Computed values

Formula & Case & Method & Remark & +2/-1 trap level above the valence band edge of amorphous InGaZn4O7 [eV] \\
\hline
extra O atom at an interstitial site near the amorphous Al2O3/amorphous InGaZn4O7 interface & 0.1 Å into the amorphous Al2O3 from interface 1, bonded to 2 O at charge +2, bonded to 2 Al + 3 Zn at charge -2 & HISS & one site in one model; a metastable level in HSE06; the defect moves or rebonds away from this site; not converged with the cell's size; its depth differs with its charge; the same calculation in HSE06 missed its lab check & 1.70 \\